Simulation summary

compound, space group, case, method, remark, substitutional energy [eV]
Heusler FeCo2Ge, Fm-3m, "Ag substituting for Fe, 1 in 8", PET-OMat-S (machine-learned potential), -, 1.21
C40 CrSi2, P6222, "Ag substituting for Si, 1 in 18", DFT (PBEsol), -, 2.73
ScGa₂AlN₄, "Cmmm, #65", "Ge-on-Ga substitution (Ge_Ga), 1 in 8", DFT-LDA, doubtful: it includes the strain energy of another functional's geometry, 1.16
cubic strontium ferrate(IV), -, "Cd-on-Fe substitution (Cd_Fe), 1 in 7", r2SCAN meta-GGA, doubtful, 2.95